crystal & space group & method & E$_{f}$ [eV per atom] \\
\hline
Y$_{2}$Co$_{3}$Sn & P6$_{3}$/mmc, hexagonal & DFT-PBEsol & -0.32 \\